According to r2SCAN, Ca<sub>2</sub>Pd<sub>3</sub>Ga (R-3m) has a lowest optical phonon frequency at Γ (imaginary shown as negative) of 84.65 1/cm. According to PBEsol, LiZn<sub>2</sub>InO<sub>4</sub> (I-42m) (remark: doubtful) has a ⟨ε<sub>∞</sub>⟩ of 4.755 and a mean long-wavelength refractive index of 2.181. According to HLE16, K<sub>2</sub>HfCl<sub>2</sub>I<sub>4</sub> (C2/m) has a ⟨ε<sub>∞</sub>⟩ of 3.042 and a mean long-wavelength refractive index of 1.744. According to r2SCAN, GaIn<sub>4</sub>As<sub>5</sub> (Cm) has an average distance between In and its 4 nearest neighbours of 2.638 angstrom. According to SevenNet-0 (machine-learned potential), beryllium peroxide (Pa-3) has a volume per atom of 7.1 Å³ per atom. According to PBEsol, Pt<sub>2</sub>AsTe (P-6m2) has a ΔH<sub>f</sub> of -0.19 eV/atom. According to HSE06, L12 Ni<sub>3</sub>Sn (Pm-3m) (+0.8% uniaxial strain along [001]) has a lowest optical phonon frequency at Γ (imaginary shown as negative) of 140.7 1/cm. According to r2SCAN, PbHg<sub>2</sub>Zn<sub>2</sub>Se<sub>5</sub> (I-4m2) has a harmonic average of the effective mass of holes over crystal directions of 0.845 m_0. According to LDA, Cu<sub>2</sub>CdO<sub>4</sub> (I4<sub>1</sub>/amd) (remark: doubtful: it includes the strain energy of another functional's geometry) has a ΔH<sub>f</sub> of -0.77 eV/atom. According to AM05, Ta<sub>2</sub>Hf<sub>2</sub>MoP<sub>5</sub> (P-6m2) has a volume per atom of 15.9 Å³ per atom. At the HSE06 level, NaLi<sub>2</sub>TaSSe<sub>3</sub> (Cm) shows a theoretical E<sub>gap</sub> of 3.61 eV. According to HSE06, Sr<sub>4</sub>SeTe<sub>3</sub> (Cmmm) (on the lattice of Ba4SeTe3) has a theoretical E<sub>gap</sub> of 2.82 eV.